{"formula": "B2 AuZn", "sg": "Pm-3m", "case": "(110) surface plane, 13.5 Å film", "xc": "DFT (PBEsol)", "remark": "doubtful: it includes the strain energy of another functional's geometry", "surface energy [J/m2]": 1.1}
{"formula": "InAlP2", "sg": "Pmc21", "case": "(110) surface plane, 10.4 Å film", "xc": "r2SCAN meta-GGA", "surface energy [J/m2]": 0.8}
{"formula": "B1 ScSb", "case": "(001) surface plane, 5.9 Å film", "xc": "DFT (PBEsol)", "remark": "doubtful: it includes the strain energy of another functional's geometry", "surface energy [J/m2]": 0.6}
{"formula": "TiRu2Al", "sg": "P4/mmm", "case": "(110) surface, 8.5 Å film", "xc": "DFT (PBE)", "remark": "doubtful: it includes the strain energy of another functional's geometry", "surface energy [J/m2]": 2.4}
{"formula": "In3Ga2AlP6", "sg": "C2", "case": "(100) surface, 6.0 Å film", "xc": "r2SCAN meta-GGA", "surface energy [J/m2]": 0.8}
{"formula": "B31 NiSi", "case": "(100) surface plane, 12.7 Å film", "xc": "DFT (PBEsol)", "surface energy [J/m2]": 2.4}
{"formula": "SnGeO4", "sg": "I41md", "case": "(110) surface plane, 4.6 Å film", "xc": "DFT (PBEsol)", "surface energy [J/m2]": 1.1}
{"formula": "wurtzite BP", "case": "(11-20) surface plane, 7.9 Å film", "xc": "PBE+D3(BJ)", "remark": "doubtful: it includes the strain energy of another functional's geometry", "surface energy [J/m2]": 2.1}
{"formula": "WMoSi4", "sg": "C2/m", "case": "(100) surface plane, 15.6 Å film", "xc": "DFT-LDA", "remark": "doubtful: it includes the strain energy of another functional's geometry", "surface energy [J/m2]": 2.8}
{"formula": "ScInS3", "sg": "Cm", "case": "(010) surface plane, 7.6 Å film", "xc": "PET-OMat-S (machine-learned potential)", "surface energy [J/m2]": 0.4}
{"formula": "TiMoNi4", "sg": "C2/m", "case": "(110) surface plane, 10.1 Å film", "xc": "PET-OMat-S (machine-learned potential)", "surface energy [J/m2]": 2.6}
{"formula": "W3Mo2Si10", "sg": "C2/m", "case": "(001) surface plane, 14.8 Å film", "xc": "DFT (PBE)", "remark": "doubtful: it includes the strain energy of another functional's geometry", "surface energy [J/m2]": 2.2}
{"formula": "AgCuAl3", "sg": "P3m1", "case": "(11-20) surface plane, 8.4 Å film", "xc": "DFT (PBEsol)", "surface energy [J/m2]": 1.0}
{"formula": "Hf2CN", "sg": "P-3m1", "case": "(10-10) surface plane, 11.0 Å film", "xc": "DFT (PBEsol)", "surface energy [J/m2]": 2.8}
{"formula": "InGaTe5", "sg": "I-4", "case": "(100) surface plane, 7.9 Å film", "xc": "DFT (PBEsol)", "surface energy [J/m2]": 0.2}
{"formula": "ScNbGa2", "sg": "P4/mmm", "case": "(110) surface, 10.2 Å film", "xc": "DFT (PBE)", "remark": "doubtful: it includes the strain energy of another functional's geometry", "surface energy [J/m2]": 1.1}
{"formula": "Y2CoAgSb2", "sg": "R3m", "case": "(11-20) surface plane, 6.8 Å film", "xc": "PET-MAD-S 1.6 (machine-learned potential)", "surface energy [J/m2]": 1.1}
{"formula": "orthorhombic PtSi", "sg": "Pnma", "case": "(100) surface plane, 8.5 Å film", "xc": "PET-OMAD-S (machine-learned potential)", "surface energy [J/m2]": 1.7}
{"formula": "NbPt2", "sg": "Immm", "case": "(010) surface plane, 8.0 Å film", "xc": "DFT (PBEsol)", "remark": "doubtful: it includes the strain energy of another functional's geometry", "surface energy [J/m2]": 3.2}
{"formula": "HfTi3N2", "sg": "Amm2", "case": "(010) surface, 3.5 Å film", "xc": "DFT (PBE)", "remark": "doubtful: it includes the strain energy of another functional's geometry", "surface energy [J/m2]": 2.2}
{"formula": "Pd4Se", "sg": "P-421c", "case": "(001) surface plane, 5.6 Å film", "xc": "r2SCAN meta-GGA", "remark": "doubtful: it includes the strain energy of another functional's geometry", "surface energy [J/m2]": 1.0}
{"formula": "In2PAs", "sg": "P3m1", "case": "(11-20) surface plane, 6.4 Å film", "xc": "WC", "remark": "doubtful: it includes the strain energy of another functional's geometry", "surface energy [J/m2]": 0.6}
{"formula": "zinc-blende HfC", "sg": "F-43m", "case": "(110) surface, 5.3 Å film", "xc": "PET-OMat-S (machine-learned potential)", "surface energy [J/m2]": 1.9, "measured": "HfC (phase not stated): mean surface energy = 2.13 J/m² (1723 K, multiphase equilibrium)"}
{"formula": "MoPt2-type VPt2", "sg": "Immm", "case": "(001) surface plane, 16.9 Å film", "xc": "DFT (PBE)", "surface energy [J/m2]": 2.2}
{"formula": "SbAs", "sg": "R3m", "case": "(11-20) surface plane, 6.1 Å film", "xc": "DFT (PBEsol)", "surface energy [J/m2]": 0.6}
{"formula": "BAl2P2As", "sg": "Imm2", "case": "(100) surface plane, 5.5 Å film", "xc": "PBE+D3(BJ)", "remark": "doubtful: it includes the strain energy of another functional's geometry", "surface energy [J/m2]": 1.2}
{"formula": "AuAg3", "sg": "P63/mmc", "case": "(0001) surface plane, 4.8 Å film", "xc": "PW91", "remark": "doubtful: it includes the strain energy of another functional's geometry", "surface energy [J/m2]": 0.9}
{"formula": "TiAuCu2", "sg": "P4/mmm", "case": "(110) surface plane, 8.9 Å film", "xc": "DFT (PBEsol)", "surface energy [J/m2]": 1.5}
{"formula": "TaNbN2", "sg": "P-6m2", "case": "(11-20) surface plane, 8.9 Å film", "xc": "MACE-MPA-0 (machine-learned potential)", "surface energy [J/m2]": 2.0}
{"formula": "KF", "sg": "Fm-3m", "case": "(110) surface plane, 16.9 Å film", "xc": "PET-MAD-S 1.6+D3(BJ) (machine-learned potential)", "surface energy [J/m2]": 0.6}
{"formula": "Al2GeSiO7", "sg": "Cm", "case": "(010) surface plane, 7.9 Å film", "xc": "rigid-ion Morse (force field)", "surface energy [J/m2]": 2.4}
{"formula": "alpha-PbO2-type SnO2", "case": "(001) surface plane, 5.2 Å film", "xc": "rigid-ion Morse (force field)", "surface energy [J/m2]": 1.9}